Computed values

| crystal | space group | measured | functional | G [GPa] | E-modulus [GPa] | Poisson's ratio ν | ρ [g cm⁻³] | hydrostatic bulk modulus [GPa] | universal anisotropy index A^U |
|---|---|---|---|---|---|---|---|---|---|
| Cu2Ag3 | P4/nmm | - | r2SCAN | 31.9 | 87.7 | 0.38 | 10 | 118 | 2.5 |
| K2Cu2ThS4 | C2/m | - | r2SCAN | 20.9 | 53.6 | 0.28 | 4.51 | 40.6 | 1.5 |
| CoN2Sr2 | I4/mmm, no. 139 | - | r2SCAN | 41.8 | 106 | 0.27 | 4.70 | 74.6 | 0.38 |
| Ni5RhCu2 | Immm | - | r2SCAN | 89.1 | 234 | 0.31 | 9.67 | 207 | 1.1 |
| Fe3Ga2Si3 | P-1, no. 2 | - | r2SCAN | 118 | 283 | 0.20 | 6.67 | 155 | 0.14 |
| Ca6Au5Ga | Immm | - | r2SCAN | 23.5 | 61.6 | 0.31 | 7.60 | 53.8 | 0.12 |
| CGaN5Sr4 | P2_1/c, no. 14 | CGaN5Sr4 (monoclinic): density = 4.532 g/cm³ (150 K, calculated from X-ray cell) | r2SCAN | 38.4 | 96.2 | 0.25 | 4.52 | 60.1 | 0.81 |
| Al2LaPtSi | I4mm, no. 107 | - | r2SCAN | 64.6 | 161 | 0.25 | 7.08 | 106 | 0.05 |
| As2LaO8Y | I-4, no. 82 | - | r2SCAN | 60.6 | 160 | 0.32 | 5.60 | 146 | 0.45 |
| CuS4ScTi | Imma, no. 74 | - | r2SCAN | 39.4 | 103 | 0.31 | 3.58 | 89.4 | 0.24 |
| La4S3Se | Cmmm, no. 65 | - | r2SCAN+rVV10 | 40.2 | 104 | 0.29 | 5.84 | 83.5 | 2.8 |
| PS2Sc6Te3 | C2/m, no. 12 | - | r2SCAN | 52.6 | 130 | 0.24 | 4.81 | 82.7 | 0.50 |
| Rh3Zn2 | P4/mmm, no. 123 | - | r2SCAN | 84.5 | 224 | 0.32 | 10.9 | 210 | 1.6 |
| Al4Au3InLa2 | P-4m2, no. 115 | - | r2SCAN | 47.0 | 121 | 0.29 | 8.50 | 95.4 | 0.31 |
| CuIrTa | Imm2, no. 44 | - | r2SCAN | 96.5 | 257 | 0.33 | 16.6 | 254 | 1.3 |
| LaPSe4 | P21/m | - | r2SCAN+rVV10 | 8.1 | 21.8 | 0.34 | 4.69 | 18.8 | 4.2 |
| C38H30S2 | P-1 | - | r2SCAN+rVV10 | 5.6 | 14.5 | 0.30 | 1.38 | 11.2 | 2.7 |
| Co3Ge | Cmcm, no. 63 | - | r2SCAN | 73.0 | 194 | 0.33 | 9.17 | 187 | 2.9 |
| GaLaPt2Zn | I-4m2, no. 119 | - | r2SCAN | 15.5 | 44.5 | 0.44 | 11.2 | 120 | 3.7 |
| MgIr3Ga2 | P4/mmm | - | r2SCAN | 105 | 271 | 0.28 | 14.6 | 209 | 0.03 |
| Hg2Mg | I4/mmm, no. 139 | - | r2SCAN | 11.8 | 32.8 | 0.39 | 10.8 | 48.0 | 5.6 |
| AgGa2 | P4/mmm, no. 123 | - | r2SCAN | 26.3 | 70.5 | 0.34 | 7.63 | 71.7 | 0.37 |
| CaIn6Mg | P-6m2, no. 187 | - | r2SCAN | 6.7 | 19.0 | 0.43 | 6.20 | 42.0 | 0.11 |
| YCd2 | P6/mmm | - | r2SCAN | 37.0 | 92.5 | 0.25 | 7.14 | 60.1 | 0.34 |